Simulation summary

## TiMnCu4In2 (P4/mmm)
r²SCAN results
free-carrier plasma energy without interband screening: 4.20 eV
lowest of the three principal unscreened plasma energies: 4.04 eV
energy of the lowest plasmon mode: 13.44 eV
α_s (opaque sample): 47 %
T_vis of a 10 nm film: 26 %
width of the energy range where the principal components of Re ε differ in sign: 0.00 eV